First-principles data

- carbon solute at the Σ11[1$\bar{1}$0](113) symmetrical tilt grain boundary in face-centered cubic silver, one solute per 0.70 nm² of boundary area: RPBE (remark: the same calculation in r2SCAN missed its lab check) energy change on moving the solute from an interstitial site in bulk Ag to the most stable segregation site -0.18 eV